Computed values

## an O vacancy near the interface of amorphous HfO2 on amorphous In2O3, 3.2 Å into the amorphous HfO2 from interface 1, at a site bonded to 3 Hf
HISS results
remark: one site in one model; shallow levels aren't counted; the defect moves or rebonds away from this site; a nearby site is lower; a lower state of another sort isn't counted; a lower structure may be missing
most stable charge state over the full EF range of the a-In₂O₃ bandgap: 2 e